Simulation summary

| Crystal | System | Functional | Remark | ¹⁷O quadrupolar coupling constant C_Q [MHz] |
|---|---|---|---|---|
| amorphous phase of InGaZnO<sub>4</sub> (3 K/ps quench) | O atom (bonded to 1 In and 2 Ga; to 2 In and 2 Ga without the defect; 3.23 Å from the defect) at an O vacancy holding two H (charge +2; as one H on metal and a hydroxyl; the missing O was bonded to 3 Ga; nearest metals Ga at 1.6 Å, Ga at 2.1 Å, Ga at 2.7 Å, Ga at 2.9 Å and In at 3.4 Å) | HSE06 on r2SCAN geometries | such values missed their lab check; a learned potential made the glass; includes a lasting rearrangement of the glass | 3.60 |
| amorphous indium gallium zinc oxide with an atomic ratio of In:Ga:Zn = 1:1:2 | O atom (bonded to 2 In, 1 Ga and 1 Zn; 2.45 Å from the defect) at an O vacancy holding one H (charge +1; as H on metal; the missing O was bonded to 1 In, 1 Ga and 2 Zn; nearest metals Zn at 1.6 Å, In at 2.0 Å, Ga at 2.5 Å, Zn at 3.1 Å and Zn at 3.3 Å) | LAK on r2SCAN geometries | such values missed their lab check; a learned potential made the glass; includes a lasting rearrangement of the glass | -2.76 |
| amorphous In-Ga-Zn oxide (In:Ga:Zn = 4:2:3) | O atom (bonded to 2 In and 2 Zn; 3.13 Å from the defect) at an O vacancy holding one H (charge +1; as H on metal; the missing O was bonded to 2 In and 1 Ga; nearest metals Ga at 1.7 Å, In at 2.2 Å, In at 2.3 Å, Zn at 2.7 Å and Zn at 3.5 Å) | LAK on r2SCAN geometries | such values missed their lab check; a learned potential made the glass | -1.93 |
| amorphous indium gallium zinc oxide with an atomic ratio of In:Ga:Zn = 4:1:1 | O atom (bonded to 4 In; 3.27 Å from the defect) at an O vacancy holding two H (charge +2; as one H on metal and a hydroxyl; the missing O was bonded to 3 In and 1 Zn; nearest metals Zn at 1.9 Å, In at 2.1 Å, In at 2.2 Å, In at 2.4 Å and In at 3.6 Å) | HSE06 on r2SCAN geometries | such values missed their lab check; a learned potential made the glass | -3.15 |